{"compound": "a-InGaZnO4 (low density, 5.24 g/cc)", "system": "O atom (bonded to 2 In and 1 Ga; 3.20 Å from the defect) at an O vacancy holding two H (charge 0; as two H on metals; the missing O was bonded to 2 In and 2 Zn; nearest metals Zn at 2.1 Å, In at 2.2 Å, Zn at 2.6 Å, In at 3.2 Å and Ga at 3.4 Å)", "method": "LAK on r²SCAN geometries", "remark": "such values missed their lab check; a learned potential made the glass; includes a lasting rearrangement of the glass", "quadrupole coupling C_Q of ¹⁷O [MHz]": 3.16}